First-principles data

When Ti2PbO2 (I4/mmm) is calculated with PBEsol, the volume per atom is 14 A^3/atom. We ran r2SCAN on SrCuLaSe3 (P21/m) (remark: doubtful) and found that its hole effective mass m_h* harmonically averaged over directions is 1.194 mₑ. When CuIn3N2S2 (P-4m2) is calculated with HSE06, the formation energy is -0.2 eV atom⁻¹. When Li3InAl2Te6 (I-4) is calculated with r2SCAN (remark: without LO-TO splitting), the highest-frequency Γ mode without LO–TO splitting is 348 cm^-1. We ran DD-r2SCANH+SOC on Ag3SiF7 (Cm) (+4.5% biaxial strain in the (100) plane, other dimensions held) and found that its calculated min. direct gap is 5.584 eV. We ran LDA+SOC on the yttrium rhodium carbide YRhC2 (Amm2, #38) (-1% uniaxial strain parallel to [010]) (remark: doubtful) and found that its mean Fermi speed is 3.492 10⁵ m/s. When trigonal BaSi2 (P-3m1) (+3.6% shear strain between [0001] and [1-100]) is calculated with r2SCAN+SOC, the mean density of states in a window of roughly ±0.2 eV centred on E_F is 0.281 states/eV per atom, the mean Fermi speed is 5.685 10⁵ m/s, the strain energy is 5.216 meV per atom and the shear stress is 1.788 GPa. When CuAlS2 (P63/mmc) (+2.4% uniaxial strain along [11-20], other dimensions held) is calculated with vdW-DF-C09, the calculated band-gap energy is 1.4 eV. When unstrained CuAlS2 (chalcopyrite, I-42d) is measured, the band gap is 3.49 eV (direct). We ran MS-PBEl on hafnium diselenide (HfSe2) (Pbca, #61) and found that its formation energy is -1.1 eV atom⁻¹. We ran LC-ωPBE on PbHgS2 (Pmn21) (at 1 GPa) and found that its calculated band-gap energy is 5.1 eV. We ran PBEsol on intermetallic Ta10NiIr (P-1, #2) and found that its bulk modulus B_0 is 226 GPa. We ran r2SCAN on TiGeO4 (C2221, #20) (remark: doubtful: it includes the strain energy of another functional's geometry) and found that its formation energy is -2.4 eV atom⁻¹.